Calculated properties

clean GaAs(110), surface As atom (bonded to 3 Ga, and to Mg of the adsorbate; 0.2 Å below the adsorbate-free surface's top heavy atom) beside intact adsorbed MgCp2, coverage = 0.74/nm2 by r²SCAN on r²SCAN+rVV10 geometries (remark: partly dissociated, with a bond stretched by over 18%) => ground-state partial charge on As from Bader analysis -0.97 e, Bader charge on As in the core-hole state, including the charge of the hole -0.93 e